Relaxed structures from a DFT study of interstitial H in amorphous Sn-Zn oxide (Sn:Zn = 1:1)

They can include metastable forms and reference structures, such as a clean host or a free molecule. Learned potentials proposed many of the starting structures, and made any amorphous part.

A periodic cell (HO93Sn31Zn31, charge -1), relaxed in HSE06:
156
Lattice="12.4516 0 0 0 12.4516 0 0 0 12.4516" pbc="T T T"
Sn 3.83 3.138 0.051
O 6.952 4.882 0.189
Zn 8.801 7.767 0.279
O 1.972 3.894 0.399
O 4.348 7.037 0.394
Sn 4.111 11.867 0.398
Zn 5.492 8.902 0.492
Zn 2.188 9.635 0.473
Zn 11.974 8.48 0.706
O 10.18 9.095 0.689
O 6.076 11.247 0.675
O 3.701 1.353 0.913
O 9.275 3.226 0.882
O 9.983 6.268 0.918
O 6.977 7.705 1.122
O 11.856 4.418 1.175
Sn 5.732 5.906 1.338
O 7.152 1.594 1.426
Sn 0.616 2.796 1.449
O 0.467 6.799 1.381
O 0.683 0.763 1.464
O 4.574 4.216 1.686
Sn 7.668 11.929 1.672
O 9.644 12.149 2.058
O 8.123 9.987 2.303
O 12.204 10.3 2.306
O 3.572 11.536 2.326
O 2.301 8.998 2.413
O 5.319 9.367 2.429
Sn 10.182 10.177 2.378
Sn 11.351 6.087 2.526
Zn 8.845 3.899 2.63
Zn 1.905 7.064 2.651
Zn 3.15 0.94 2.859
Zn 0.253 12.052 2.934
O 2.131 2.863 2.959
Zn 10.295 1.223 3.148
O 11.837 2.551 3.126
Sn 6.968 8.529 3.12
O 6.983 4.085 3.18
O 5.877 6.656 3.168
O 11.18 7.985 3.151
Sn 6.714 1.989 3.434
O 3.008 5.741 3.442
O 9.974 5.054 3.51
Sn 3.766 9.855 3.507
O 6.963 12.422 3.515
O 4.716 2.041 3.584
Sn 3.792 3.879 3.64
Zn 0.366 9.059 3.819
O 8.782 2.21 3.913
O 8.229 7.252 4.033
O 1.611 0.442 4.139
O 11.311 0.07 4.243
O 12.398 5.526 4.264
Zn 0.911 2.24 4.446
O 9.928 10.009 4.385
Zn 11.244 3.941 4.492
Sn 6.914 5.617 4.593
Zn 9.904 8.014 4.693
O 1.599 7.71 4.76
O 4.421 8.374 4.802
O 6.769 9.603 4.925
O 4.962 5.029 4.975
O 3.371 10.946 5.115
Sn 3.574 6.622 5.172
O 0.26 10.347 5.341
Zn 7.231 11.505 5.258
O 6.638 2.122 5.483
O 3.347 3.03 5.548
Sn 10.816 11.301 5.675
O 8.135 4.594 5.831
Sn 8.522 2.657 5.929
Sn 1.544 11.92 5.859
Zn 4.691 1.649 5.991
O 10.49 2.939 6.009
Sn 0.395 6.583 5.993
O 0.65 3.17 6.08
O 11.226 7.747 6.076
O 2.175 5.607 6.261
O 6.863 6.725 6.324
O 8.918 11.974 6.352
Sn 6.109 8.555 6.501
O 5.778 12.236 6.539
O 3.06 0.575 6.75
O 12.262 0.002 6.827
O 4.376 7.072 6.999
Sn 2.366 3.807 7.081
Sn 4.082 11.306 7.089
Zn 0.327 9.596 7.286
O 10.64 10.125 7.342
Zn 8.443 5.715 7.354
O 2.068 10.632 7.361
Sn 11.701 3.543 7.544
O 12.003 5.485 7.463
O 4.745 9.52 7.578
O 7.636 9.507 7.621
O 1.203 7.877 7.741
O 8.191 2.099 7.83
Zn 3.113 8.289 7.808
Zn 10.57 8.2 7.855
Zn 6.661 0.862 8.003
Zn 5.315 5.883 8.189
Sn 8.91 11.018 8.196
O 3.852 4.415 8.285
O 9.787 4.472 8.327
O 9.108 7.106 8.412
O 5.086 1.821 8.534
H 6.488 7.597 8.508
Zn 11.82 0.487 8.644
O 1.092 3.374 8.569
O 11.024 2.284 8.957
O 6.552 4.526 9.14
O 3.742 11.393 9.153
O 7.371 11.957 9.191
Zn 10.821 5.929 9.318
Zn 1.774 11.314 9.258
O 10.233 12.078 9.305
Sn 9.143 2.921 9.387
Sn 7.774 8.353 9.443
O 0.346 10.014 9.382
O 11.482 7.72 9.598
Sn 4.923 3.45 9.69
Zn 3.997 0.736 9.776
O 3.027 8.368 9.837
O 9.199 9.74 9.795
O 0.92 0.483 9.907
O 5.319 6.748 10.02
Sn 0.93 8.111 9.954
Zn 4.367 9.793 10.176
Zn 1.269 2.549 10.271
Zn 11.062 10.311 10.29
O 3.242 2.344 10.591
O 6.322 9.559 10.569
Zn 7.008 5.667 10.741
O 1.715 6.366 10.816
O 8.536 1.712 10.876
O 8.766 4.232 10.933
O 11.586 5.06 10.941
Sn 3.668 6.623 10.997
O 8.136 7.204 11.009
Sn 6.793 11.424 11.042
Zn 9.761 0.168 11.171
O 4.146 4.677 11.211
O 5.097 12.424 11.159
O 5.736 2.688 11.488
O 0.828 8.848 11.847
O 11.344 11.649 11.762
O 0.159 2.194 11.873
Sn 0.538 0.213 11.956
O 2.175 11.573 12.121
Zn 0.747 5.414 12.222
O 4.012 9.867 12.178
O 8.351 11.763 12.158
Sn 7.551 2.889 12.295
Sn 10.261 4.642 12.294

A periodic cell (HO93Sn31Zn31, charge -1), relaxed in r2SCAN:
156
Lattice="12.4516 0 0 0 12.4516 0 0 0 12.4516" pbc="T T T"
Sn 3.928 3.203 0.004
O 7.054 4.913 0.248
O 4.147 6.953 0.339
O 2.061 3.914 0.367
Zn 8.898 7.738 0.405
Zn 5.666 9.166 0.438
Sn 4.063 11.943 0.426
Zn 2.123 9.699 0.474
O 6.062 11.349 0.693
Zn 11.977 8.363 0.78
O 10.225 9.098 0.768
O 3.662 1.425 0.916
O 9.377 3.212 0.977
O 10.193 6.303 0.986
O 6.953 7.772 1.074
Sn 5.731 6 1.228
O 11.986 4.42 1.282
O 0.655 6.789 1.355
O 0.697 0.739 1.497
O 7.194 1.603 1.465
Sn 0.691 2.781 1.459
O 4.632 4.264 1.673
Sn 7.696 11.948 1.692
Zn 2.574 7.027 1.771
O 9.672 12.168 2.084
O 8.13 9.996 2.307
O 2.341 8.943 2.409
O 5.35 9.467 2.415
Sn 10.222 10.203 2.433
O 12.257 10.297 2.364
O 3.512 11.612 2.353
Sn 11.6 6.047 2.622
Zn 8.93 3.945 2.693
Zn 3.115 1.002 2.878
O 2.142 2.891 2.967
Zn 0.238 12.054 2.981
O 5.881 6.667 3.114
Sn 6.951 8.556 3.139
Zn 10.339 1.232 3.174
O 11.858 2.531 3.168
O 7.039 4.09 3.201
O 11.327 7.929 3.239
O 2.992 5.822 3.301
Sn 6.734 2.004 3.446
Sn 3.761 9.931 3.481
O 6.945 12.42 3.538
O 4.722 2.069 3.564
Sn 3.804 3.948 3.609
O 10.069 5.105 3.559
Zn 0.521 8.986 3.784
O 8.809 2.208 3.934
O 8.211 7.253 4.081
O 1.567 0.462 4.167
O 11.241 12.436 4.282
O 0.048 5.45 4.413
O 9.879 9.9 4.406
Zn 0.927 2.276 4.466
Sn 6.938 5.644 4.548
Zn 11.266 3.924 4.553
Zn 9.967 7.912 4.712
O 4.432 8.41 4.696
O 4.941 5.104 5.013
Sn 3.321 6.781 5.042
O 1.551 7.806 5.039
O 6.777 9.573 4.985
O 3.266 10.94 5.131
Zn 7.152 11.49 5.251
O 0.172 10.279 5.396
O 6.613 2.149 5.493
O 3.326 3.025 5.462
Sn 10.721 11.205 5.725
Zn 4.63 1.582 5.837
Sn 8.524 2.669 5.927
O 8.108 4.619 5.868
Sn 1.407 11.921 5.887
O 10.496 2.951 6.045
O 0.651 3.047 6.161
Sn 0.37 6.547 6.169
O 11.058 7.509 6.244
O 2.189 5.538 6.276
O 6.688 6.638 6.409
O 8.777 11.807 6.4
Sn 5.909 8.531 6.469
O 5.668 12.25 6.467
O 2.966 0.629 6.741
O 4.234 7.146 6.864
O 12.11 12.41 6.886
Sn 2.381 3.709 7.077
Zn 5.164 5.461 7.087
Sn 3.964 11.338 7.111
Zn 0.232 9.553 7.349
Zn 8.427 5.692 7.419
O 10.492 9.967 7.37
O 1.948 10.667 7.404
Sn 11.702 3.44 7.628
O 4.593 9.536 7.579
O 12.148 5.37 7.662
O 8.231 2.006 7.779
Zn 6.67 0.821 7.886
O 1.131 7.851 7.852
Zn 3.046 8.258 7.903
O 7.279 9.311 7.871
O 4.158 4.168 8.028
Zn 10.395 8.068 8.022
Sn 8.781 10.851 8.245
O 9.813 4.538 8.364
O 8.769 7.153 8.474
O 5.183 1.733 8.634
O 1.168 3.297 8.623
Zn 11.686 0.476 8.706
O 10.899 2.274 9.041
H 3.542 6.225 8.966
O 7.269 11.908 9.144
O 3.628 11.477 9.165
O 7 4.183 9.309
Zn 1.652 11.321 9.288
O 10.133 11.979 9.312
Sn 8.923 3.047 9.375
Zn 11.064 5.777 9.395
O 0.22 10.002 9.412
Sn 5.144 3.425 9.675
O 11.417 7.632 9.688
Sn 7.555 8.277 9.711
Zn 3.909 0.8 9.778
O 0.833 0.51 9.928
O 3.014 8.581 9.887
O 9.074 9.672 9.882
O 5.896 6.997 10.005
Sn 0.887 8.128 10.049
Zn 4.268 10.002 10.311
Zn 1.289 2.578 10.361
Zn 10.944 10.293 10.37
O 3.291 2.459 10.568
Sn 3.865 6.676 10.608
Zn 7.286 5.609 10.771
O 6.25 9.638 10.789
O 8.444 1.732 10.866
O 1.807 6.504 10.905
O 11.778 4.955 11.017
Zn 9.729 0.255 11.119
O 8.935 4.25 11.064
O 4.452 4.767 11.108
O 8.374 7.164 11.145
Sn 6.784 11.562 11.052
O 5.009 12.426 11.142
O 5.793 2.648 11.576
O 11.249 11.692 11.791
O 0.164 2.22 11.925
O 0.712 8.973 11.893
Sn 0.476 0.211 11.977
O 2.147 11.607 12.092
Zn 0.902 5.435 12.203
O 8.368 11.8 12.168
O 3.976 9.921 12.306
Sn 7.63 2.919 12.373
Sn 10.414 4.635 12.386

A periodic cell (HO93Sn31Zn31, charge -1), relaxed in HSE06:
156
Lattice="12.4516 0 0 0 12.4516 0 0 0 12.4516" pbc="T T T"
Sn 3.933 3.202 0.007
O 7.038 4.914 0.254
O 4.157 6.943 0.336
O 2.07 3.902 0.378
Zn 8.905 7.727 0.41
Zn 5.667 9.175 0.449
Sn 4.07 11.944 0.428
Zn 2.128 9.709 0.458
O 6.063 11.358 0.7
Zn 11.984 8.393 0.831
O 10.211 9.094 0.82
O 3.688 1.422 0.911
O 9.361 3.23 0.969
O 10.204 6.287 0.985
O 6.951 7.773 1.091
Sn 5.727 6.004 1.232
O 11.981 4.393 1.288
O 0.655 6.766 1.358
O 0.685 0.742 1.489
O 7.201 1.624 1.473
Sn 0.7 2.772 1.456
O 4.624 4.274 1.673
Sn 7.683 11.965 1.696
Zn 2.565 7.024 1.792
O 9.651 12.174 2.084
O 8.113 10.021 2.334
O 3.527 11.608 2.349
O 2.343 8.948 2.404
O 5.348 9.464 2.426
Sn 10.2 10.231 2.446
O 12.229 10.291 2.372
Sn 11.612 6.027 2.615
Zn 8.918 3.959 2.689
Zn 3.131 1 2.873
O 2.156 2.884 2.958
Zn 0.228 12.054 2.975
O 5.879 6.665 3.108
Sn 6.947 8.558 3.136
Zn 10.329 1.233 3.2
O 11.873 2.516 3.171
O 7.038 4.097 3.22
O 11.348 7.893 3.238
O 2.994 5.815 3.319
Sn 6.739 2.017 3.451
O 10.083 5.101 3.544
Sn 3.756 9.924 3.475
O 6.952 12.443 3.537
O 4.732 2.088 3.569
Sn 3.806 3.95 3.608
Zn 0.498 8.981 3.8
O 8.805 2.225 3.949
O 8.192 7.253 4.077
O 1.56 0.445 4.169
O 11.212 12.397 4.273
O 0.045 5.447 4.414
O 9.898 9.88 4.405
Zn 0.951 2.268 4.461
Zn 11.271 3.914 4.539
Sn 6.92 5.656 4.548
Zn 9.976 7.886 4.693
O 4.408 8.401 4.682
O 4.938 5.099 5.002
Sn 3.304 6.787 5.044
O 1.538 7.792 5.047
O 6.755 9.563 4.982
O 3.262 10.926 5.12
Zn 7.14 11.487 5.25
O 0.175 10.278 5.4
O 6.621 2.15 5.49
O 3.317 3.037 5.462
Sn 10.725 11.182 5.73
Zn 4.628 1.59 5.839
Sn 8.512 2.703 5.927
O 8.084 4.637 5.869
Sn 1.405 11.911 5.881
O 10.477 2.979 6.047
O 0.645 3.049 6.151
Sn 0.36 6.537 6.164
O 11.056 7.487 6.246
O 2.182 5.541 6.276
O 6.667 6.65 6.392
O 8.783 11.769 6.405
Sn 5.902 8.529 6.465
O 5.664 12.249 6.478
O 2.968 0.611 6.715
O 4.225 7.143 6.847
O 12.111 12.401 6.868
Sn 2.368 3.721 7.067
Zn 5.137 5.452 7.063
Sn 3.96 11.333 7.093
Zn 8.432 5.7 7.424
Zn 0.253 9.544 7.353
O 10.501 9.963 7.375
O 1.948 10.679 7.395
O 4.579 9.533 7.543
Sn 11.701 3.434 7.609
O 12.153 5.35 7.65
O 8.229 2.04 7.773
Zn 6.683 0.823 7.896
O 1.133 7.842 7.861
Zn 3.051 8.236 7.919
O 7.254 9.317 7.88
O 4.145 4.155 8.026
Zn 10.392 8.059 8.029
Sn 8.78 10.839 8.243
O 9.811 4.55 8.375
O 8.742 7.177 8.462
O 5.205 1.751 8.647
O 1.168 3.282 8.599
Zn 11.678 0.481 8.689
O 10.89 2.283 9.009
H 3.565 6.226 8.976
O 3.641 11.478 9.145
O 7.292 11.911 9.158
O 6.993 4.184 9.33
Zn 1.662 11.325 9.277
O 10.132 11.972 9.301
Sn 8.918 3.071 9.374
Zn 11.109 5.754 9.403
O 0.242 9.99 9.423
Sn 5.14 3.435 9.68
O 11.441 7.613 9.677
Sn 7.549 8.285 9.71
Zn 3.949 0.797 9.776
O 0.826 0.5 9.925
O 3.021 8.573 9.9
O 9.073 9.67 9.868
O 5.89 7.017 10.033
Sn 0.894 8.124 10.058
Zn 1.314 2.554 10.336
Zn 4.27 10.005 10.308
Zn 10.957 10.314 10.345
O 3.309 2.453 10.575
Sn 3.871 6.672 10.617
Zn 7.286 5.623 10.783
O 6.259 9.648 10.789
O 8.458 1.766 10.863
O 1.818 6.508 10.904
O 11.782 4.937 11.036
Zn 9.718 0.258 11.104
O 8.942 4.263 11.068
O 4.439 4.76 11.103
O 8.363 7.188 11.143
Sn 6.786 11.555 11.052
O 5.019 12.407 11.147
O 5.795 2.665 11.584
O 11.258 11.712 11.773
O 0.201 2.213 11.922
O 0.713 8.949 11.905
Sn 0.48 0.217 11.972
O 2.149 11.626 12.104
Zn 0.911 5.428 12.202
O 8.346 11.838 12.169
O 3.981 9.938 12.303
Sn 7.629 2.93 12.368
Sn 10.417 4.63 12.392

A periodic cell (HO93Sn31Zn31, charge -1), relaxed in r2SCAN:
156
Lattice="12.4516 0 0 0 12.4516 0 0 0 12.4516" pbc="T T T"
Sn 3.939 3.118 0.069
O 7.112 4.871 0.218
Zn 8.818 7.728 0.307
O 2.088 3.872 0.408
Sn 4.06 11.824 0.397
Zn 11.789 8.048 0.488
Zn 5.574 9.017 0.473
Zn 2.023 9.64 0.522
O 4.152 6.859 0.63
O 10.176 9.086 0.626
O 6.068 11.191 0.637
O 10.351 6.396 0.757
O 3.683 1.32 0.925
O 9.377 3.266 0.913
O 6.952 7.696 1.088
O 12.012 4.392 1.296
O 0.719 6.734 1.312
O 7.204 1.59 1.432
Sn 5.811 5.86 1.359
O 0.759 0.713 1.495
Sn 0.715 2.747 1.477
Sn 7.683 11.916 1.638
O 4.663 4.16 1.729
Zn 2.576 6.991 1.924
O 9.664 12.151 2.036
O 8.151 9.976 2.23
Sn 10.254 10.171 2.312
O 12.262 10.334 2.316
O 3.548 11.541 2.34
O 2.322 8.935 2.444
O 5.335 9.4 2.408
Zn 8.885 4.028 2.63
Sn 11.695 6.042 2.602
Zn 3.144 0.939 2.871
O 2.163 2.838 3.002
Zn 0.223 12.06 2.982
Zn 10.295 1.23 3.123
O 11.87 2.494 3.139
Sn 6.984 8.553 3.11
O 7.011 4.17 3.161
O 5.849 6.695 3.163
O 11.365 7.918 3.195
Sn 6.752 2.04 3.403
O 10.121 5.124 3.432
O 2.923 5.746 3.376
O 6.973 0 3.488
Sn 3.783 9.888 3.505
O 4.734 2.026 3.605
Sn 3.802 3.91 3.667
Zn 0.559 8.979 3.714
O 8.819 2.288 3.867
O 8.246 7.24 3.96
O 1.598 0.414 4.15
O 11.256 0.076 4.284
O 9.922 9.898 4.314
O 0.061 5.417 4.404
Zn 0.908 2.204 4.47
Zn 11.26 3.904 4.464
Sn 6.857 5.69 4.634
Zn 9.959 7.911 4.626
O 4.42 8.373 4.738
O 6.741 9.685 4.878
O 4.893 5.104 4.998
O 1.57 7.753 5.019
Sn 3.378 6.676 5.124
O 3.35 10.944 5.142
Zn 7.198 11.557 5.214
O 0.2 10.276 5.312
O 6.661 2.253 5.439
O 3.393 3.012 5.561
Sn 10.744 11.21 5.632
Zn 4.711 1.616 5.815
O 8.238 4.742 5.787
Sn 8.545 2.771 5.886
Sn 1.471 11.86 5.862
O 10.527 2.947 5.978
O 0.7 3.01 6.144
Sn 0.347 6.536 6.146
O 10.787 7.147 6.226
O 2.177 5.519 6.332
O 6.743 6.869 6.264
O 8.845 11.854 6.338
Sn 5.904 8.634 6.372
O 5.724 12.372 6.45
O 2.936 0.605 6.746
O 12.174 12.294 6.9
Zn 9.198 5.918 6.981
O 4.058 7.317 6.958
Sn 2.402 3.706 7.128
Sn 4.049 11.429 7.123
O 10.508 9.937 7.27
Zn 0.123 9.72 7.378
O 2.008 10.556 7.371
Sn 11.745 3.384 7.58
Zn 2.782 8.645 7.605
O 4.735 9.657 7.583
O 8.235 2.08 7.738
O 12.271 5.309 7.667
O 0.87 7.904 7.716
O 7.439 9.404 7.711
Zn 6.68 0.914 7.938
H 6.755 6.57 7.989
Zn 10.542 8.116 8.068
O 9.936 4.515 8.248
Sn 8.833 10.924 8.187
Zn 4.527 6.164 8.329
O 3.963 4.37 8.35
O 8.953 7.122 8.423
O 5.112 1.795 8.591
O 1.171 3.176 8.616
Zn 11.772 0.443 8.712
O 6.301 6.825 8.83
O 10.924 2.236 8.997
O 3.662 11.494 9.149
O 7.302 11.949 9.128
Sn 8.982 3.096 9.319
O 10.16 12.01 9.286
Zn 11.219 5.677 9.381
O 0.105 10.037 9.414
Zn 1.719 11.172 9.361
O 7.013 4.059 9.495
Sn 7.676 8.314 9.457
O 2.699 8.878 9.578
Zn 3.905 0.791 9.807
Sn 5.111 3.407 9.758
O 11.423 7.544 9.765
O 9.113 9.706 9.838
O 0.887 0.429 9.956
Sn 0.859 8.158 9.996
Zn 4.244 9.843 10.192
Zn 1.279 2.561 10.385
Zn 10.911 10.339 10.45
O 3.282 2.421 10.627
O 6.21 9.523 10.553
Zn 7.491 5.517 10.697
O 1.87 6.52 10.836
O 8.535 1.835 10.856
O 9.155 4.401 10.917
O 11.962 4.857 10.993
Sn 3.882 6.725 10.991
Sn 6.749 11.419 10.989
Zn 9.712 0.295 11.085
O 7.966 7.268 11.101
O 5.021 12.376 11.145
O 4.44 4.737 11.23
O 5.777 2.577 11.612
O 11.212 11.737 11.823
O 0.161 2.189 11.942
O 0.654 8.895 11.878
Sn 0.487 0.179 11.989
O 2.124 11.504 12.113
O 8.313 11.841 12.092
Zn 1.021 5.407 12.18
O 3.939 9.78 12.229
Sn 10.541 4.595 12.335
Sn 7.624 2.883 12.355

A periodic cell (HO93Sn31Zn31, charge -1), relaxed in HSE06:
156
Lattice="12.4516 0 0 0 12.4516 0 0 0 12.4516" pbc="T T T"
Sn 3.937 3.117 0.074
O 7.09 4.871 0.225
Zn 8.823 7.722 0.309
O 2.094 3.862 0.425
Sn 4.065 11.827 0.402
Zn 5.573 9.029 0.484
Zn 2.032 9.652 0.509
O 4.154 6.849 0.626
Zn 11.8 8.084 0.563
O 6.066 11.204 0.646
O 10.163 9.084 0.682
O 10.351 6.387 0.769
O 3.703 1.318 0.924
O 9.354 3.299 0.899
O 6.949 7.697 1.096
O 11.999 4.366 1.301
O 0.718 6.707 1.321
O 7.21 1.608 1.447
Sn 5.798 5.867 1.357
O 0.738 0.716 1.488
Sn 0.719 2.74 1.476
Sn 7.668 11.931 1.642
O 4.66 4.167 1.728
Zn 2.573 6.985 1.935
O 9.641 12.16 2.036
O 8.132 10 2.256
Sn 10.229 10.203 2.327
O 12.229 10.331 2.325
O 3.566 11.536 2.338
O 2.323 8.94 2.443
O 5.332 9.39 2.419
Zn 8.875 4.039 2.631
Sn 11.707 6.015 2.605
Zn 3.159 0.936 2.871
O 2.176 2.832 2.996
Zn 0.215 12.06 2.98
Zn 10.285 1.233 3.148
O 11.885 2.482 3.144
Sn 6.982 8.553 3.106
O 7.009 4.166 3.187
O 5.859 6.687 3.153
O 11.386 7.881 3.191
Sn 6.758 2.05 3.416
O 10.13 5.118 3.426
O 2.929 5.738 3.385
O 6.978 0.02 3.488
Sn 3.779 9.88 3.499
O 4.745 2.045 3.612
Sn 3.804 3.911 3.664
Zn 0.546 8.972 3.716
O 8.815 2.3 3.886
O 8.225 7.248 3.973
O 1.594 0.398 4.152
O 11.231 0.044 4.279
O 9.939 9.882 4.313
O 0.059 5.411 4.407
Zn 0.932 2.199 4.467
Zn 11.264 3.894 4.457
Sn 6.842 5.697 4.635
Zn 9.97 7.887 4.603
O 4.407 8.363 4.727
O 6.727 9.68 4.872
O 4.885 5.107 4.984
O 1.566 7.733 5.016
Sn 3.368 6.675 5.121
O 3.345 10.927 5.13
Zn 7.189 11.556 5.213
O 0.203 10.276 5.308
O 6.672 2.247 5.445
O 3.388 3.023 5.567
Sn 10.748 11.189 5.635
Zn 4.711 1.626 5.822
O 8.213 4.759 5.795
Sn 8.534 2.802 5.892
Sn 1.47 11.846 5.855
O 10.509 2.973 5.985
O 0.693 3.007 6.141
Sn 0.347 6.531 6.143
O 10.797 7.135 6.218
O 2.174 5.517 6.328
O 6.698 6.871 6.255
O 8.851 11.822 6.341
Sn 5.892 8.636 6.355
O 5.717 12.371 6.461
O 2.935 0.583 6.722
O 4.039 7.312 6.946
O 12.179 12.279 6.887
Zn 9.224 5.914 6.984
Sn 2.389 3.717 7.119
Sn 4.045 11.422 7.106
O 10.516 9.934 7.272
Zn 0.131 9.714 7.377
O 2.01 10.557 7.361
O 4.724 9.653 7.548
Sn 11.742 3.382 7.566
Zn 2.771 8.632 7.612
O 8.233 2.118 7.74
O 12.275 5.293 7.651
O 0.861 7.897 7.704
O 7.421 9.413 7.717
Zn 6.695 0.916 7.945
H 6.781 6.591 7.999
Zn 10.544 8.106 8.07
Sn 8.83 10.913 8.182
O 3.962 4.351 8.347
O 9.946 4.521 8.255
Zn 4.574 6.125 8.259
O 8.934 7.143 8.4
O 5.137 1.806 8.61
O 1.173 3.173 8.598
Zn 11.763 0.445 8.697
O 6.307 6.832 8.825
O 10.917 2.243 8.97
O 3.674 11.494 9.126
O 7.321 11.951 9.14
Sn 8.982 3.123 9.323
Zn 1.725 11.171 9.341
O 10.15 12.008 9.274
Zn 11.263 5.657 9.391
O 0.113 10.026 9.418
O 7.006 4.06 9.524
Sn 7.675 8.321 9.45
O 2.684 8.886 9.58
O 11.448 7.528 9.748
Zn 3.942 0.785 9.801
Sn 5.108 3.409 9.77
O 9.115 9.704 9.822
O 0.882 0.414 9.953
Sn 0.859 8.163 10.014
Zn 4.241 9.845 10.192
Zn 1.306 2.53 10.359
Zn 10.917 10.368 10.421
O 6.217 9.537 10.547
O 3.299 2.41 10.636
Zn 7.502 5.528 10.715
O 1.874 6.529 10.84
O 8.548 1.879 10.866
O 9.179 4.435 10.903
O 11.963 4.846 11.017
Sn 3.882 6.714 10.988
Sn 6.748 11.416 10.987
Zn 9.694 0.302 11.072
O 7.961 7.291 11.095
O 5.024 12.354 11.149
O 4.421 4.726 11.226
O 5.772 2.586 11.625
O 11.216 11.761 11.803
O 0.203 2.181 11.938
O 0.653 8.882 11.893
Sn 0.489 0.183 11.985
O 2.126 11.526 12.133
O 8.286 11.872 12.093
Zn 1.026 5.399 12.18
O 3.944 9.798 12.229
Sn 10.536 4.608 12.341
Sn 7.61 2.889 12.363
